Simulation summary

We ran PBEsol on Pb₂MoWO₈ [No. 82] and found that its volume is 14.8 Å³/atom.
We ran PBE on Cd₂HgSe₃ [No. 156] and found that its volume is 30.2 Å³/atom.
When Ba₃TaNbO₈ [No. 160] is calculated with SevenNet-l3i5+D3(BJ) (machine-learned potential), the volume is 17.7 Å³/atom.
When ScTaGa₂As₂ [No. 22] is calculated with PBEsol, the volume is 16.6 Å³/atom.